formula & space group & system & theory & remark & result \\
\hline
Ir2 Ni1 & No. 71 & (0 0 1) slab, 11.7 Å film & EV93 & - & electronic density of states near the Fermi level (within about 0.2 eV) 1.518 states/eV per atom \\
Ni3 Si4 & No. 166 & (11-20) slab, 7.2 Å film & HSE06 & doubtful: it includes the strain energy of another functional's geometry & surface energy γ 1.8 J/m² \\
C6 Nb2 Sc3 Ta1 & No. 12 & (0 1 0) slab, 14.3 Å film & HSE06 & - & calculated bandgap 0.0 eV \\
Cu2 Ge1 & No. 129 & - & r2SCAN+SOC & - & electronic density of states near the Fermi level (within about 0.2 eV) 0.333 states/eV per atom \\
In1 Ru2 Y3 & No. 123 & Zn$_{In}$ center, 1 in 4 & HSE06 & - & ΔE$_{sub}$ 0.5 eV \\
Cu2 La1 Lu1 O2 Se2 & No. 99 & As$_{Se}$ center (site 2 of 2), 1 in 8 & r²SCAN & - & a-axis lattice constant 3.931 Å; lattice parameter c 8.802 Å; average distance from the impurity site to the 4 nearest atoms 2.407 Å; per-atom volume change ΔV/V$_0$ 0.272 % \\
Ag7Sn & Fm-3m & neutral Ag vacancy (next to 10 Ag and 2 Sn), 32-atom cell, Ag-rich & PBEsol & - & defect formation enthalpy ΔH$_f$ 0.8 eV \\
La1 O1 P1 Zn1 & No. 129 & (1 0 0) slab, 10.0 Å film & BEEF-vdW & - & E$_{vac}$ − E$_{CBM}$ 3.0 eV \\
Mo3 N2 & No. 167 & (10-11) slab, 8.3 Å film & PET-OMAD-S (machine-learned potential) & - & surface energy γ 2.2 J/m² \\
Cu4 Mg1 Sc1 & No. 216 & - & N12-SX & - & electronic density of states near the Fermi level (within about 0.4 eV) 0.354 states/eV per atom \\
A15 Mo$_3$Ge & No. 223 & Co$_{Ge}$ center, 1 in 8 & PBEsol & - & electronic density of states near the Fermi level (within about 0.4 eV) 0.572 states/eV per atom \\
Sc4Pt2CuZn & - & (11-20) film, about 9 Å thick ({110} on the underlying cubic axes), with Au for the outermost Cu & MVS & - & E$_{vac}$ − E$_F$ 3.7 eV \\
Ga1 Ni1 Pd1 Sc1 & No. 216 & (1 1 0) slab, 4.3 Å film & r²SCAN & - & surface energy γ 1.3 J/m² \\
YAP (YAlO$_3$) & - & (0 0 1) slab, 7.7 Å film & HSE06 & - & mean nearest-neighbour distance 1.939 Å; film thickness (nucleus to nucleus) 7.035 Å; min. internuclear distance 1.812 Å \\
SrNi4SbAs2 & P4/mmm & neutral As-on-Ni antisite, 32-atom cell & r²SCAN & - & electronic density of states near the Fermi level (within about 0.4 eV) 0.570 states/eV per atom \\
Ga5 Ti2 & No. 127 & Ga$_{Ti}$ (q = 0) center, 42-atom cell & r²SCAN & - & average outward relaxation of the first-neighbor shell around the defect 0.028 Å; max. displacement of host atoms 0.128 Å \\
Cu4 Zn3 & No. 139 & V$_{Cu}$ (q = 0) center (next to 8 Cu and 6 Zn), 35-atom cell, Zn-rich & HSE06 & doubtful: it includes the strain energy of another functional's geometry & defect formation enthalpy ΔH$_f$ 0.3 eV \\
Cu4 Pt1 & No. 87 & - & r²SCAN & - & cell volume per atom 12 A^3/atom \\
Al1 Ga4 N2 P3 & - & slab cut parallel to the (11-20) plane, about 7 Å thick (on the ordered crystal's own axes), with Sb for the outermost P & optB88-vdW & - & E$_{vac}$ − E$_{VBM}$ 5.1 eV \\
Cu1 La3 & No. 44 & - & PBEsol & - & calculated bandgap 0.0 eV \\
Al1 Sc2 Y1 & No. 99 & (1 1 0) slab, 9.4 Å film & BEEF-vdW & doubtful: it includes the strain energy of another functional's geometry & surface energy γ 1.1 J/m² \\
C1 Hf1 N2 Nb2 & No. 107 & (1 1 0) slab, 4.4 Å film & r2SCAN+SOC & - & calculated bandgap 0.0 eV \\
Ir2 La1 Sc1 Ti1 & No. 119 & - & TM & doubtful: it includes the strain energy of another functional's geometry & formation energy -0.6 eV atom⁻¹ \\
Cs1 In2 O2 Rb1 & No. 8 & - & HSE06 & - & formation energy -1.0 eV atom⁻¹ \\
C2 Ti2 W1 & No. 160 & Nb$_{Ti}$ center (3-fold site), 1 in 14 & PET-OMat-S (machine-learned potential) & - & ΔE$_{sub}$ 0.4 eV \\
Ga1 In3 N6 Sc2 & No. 156 & Hg$_{In}$ center (site 1 of 3), 1 in 9 & mTASK & - & total spin magnetic moment of the cell 1 μB; largest on-site spin moment 0.168 μB \\
Ir1 Rh1 W2 & No. 139 & - & PET-OMat-S (machine-learned potential) & without LO-TO splitting & top zone-centre optical mode 216 cm⁻¹ \\
Ca4 Mg1 Sr1 & - & slab cut parallel to the (110) plane, about 8 Å thick (on the ordered crystal's own axes), with Cd for the outermost Ca & HSE06 & - & calculated bandgap 0.0 eV \\
Al5 As3 In1 N3 & No. 8 & Sb$_{As}$ center (site 2 of 3), 11.1% Sb & HSE06 & - & calculated gap between the highest occupied and lowest unoccupied levels 0.078 eV \\
Al1 B1 Mn1 & No. 12 & H$_{i}$ (q = 0) center, 36-atom cell, from the pure elements & SOGGA & doubtful: it includes the strain energy of another functional's geometry & defect formation enthalpy ΔH$_f$ 0.2 eV \\
Co4 In1 Pb3 Sn4 & No. 38 & - & r²SCAN & - & electronic density of states near the Fermi level (within about 0.4 eV) 0.673 states/eV per atom; energy relative to the composition-weighted average of CoInSn and CoSnPb in their P4/mbm forms 1.552 meV atom⁻¹ \\
Bi1 Te1 Y2 & No. 166 & (11-20) slab, 8.7 Å film & PBEsol & - & surface energy γ 0.9 J/m² \\